DFT results

Formula; System; Theory; Remark; Energy of the segregated solute minus that of the solute on an interstitial site in bulk Ru [eV]
B segregated to the coincidence interface between Ru(0001) and N-terminated wurtzite AlN(0001̄); substituting on the most open Ru site, one solute atom per 0.76 nm², matched at 4:3 surface cells, rotated by 30°, AlN strained by 0.5% and 0.5%; r²SCAN; "not checked against measurements; an idealized interface, with no sites tried inside the AlN"; -0.80